Simulation summary

Formula & System & Functional & Remark & Core-level Si 2p binding-energy shift (relative to the mean line inside the Si without the defect) [eV] \\
\hline
SiO2 on Si(001) & Si atom (bonded to 3 O at 1.61 to 1.62 Å and 1 Si at 2.32 Å; 1.4 Å from the defect's centre; 5.1 Å into the amorphous SiO2 from the interface) at an O vacancy (charge 0; 5.3 Å into the amorphous SiO2 from the interface) in a stack & HSE06 ΔSCF & atoms' shifts narrowly missed their lab check; one small model of the interface; the frozen core made Si's shifts 12% too large in test molecules; includes this model's interface dipole & 3.28 \\